BaCoTeO6 (C2) | r2SCAN+U | Ba 5p orbital occupancy per atom: 5.9 | barycentre of the filled part of the Ba 5p band referenced to the valence band edge E_v: -10.06 eV | Co 3d orbital occupancy per atom: 6.9 | barycentre of the filled part of the Co 3d band referenced to the valence band edge E_v: -3.16 eV | Te 5s orbital occupancy per atom: 0.7 | barycentre of the filled part of the Te 5s band referenced to the valence band edge E_v: -8.96 eV
W₁₇O₄₇ (P2/m, No. 10) | r2SCAN+U | W 5d orbital occupancy per atom: 3.1 | occupied W 5d band centre relative to E_F: -6.41 eV | O 2p orbital occupancy per atom: 4.8 | occupied O 2p band centre relative to E_F: -5.34 eV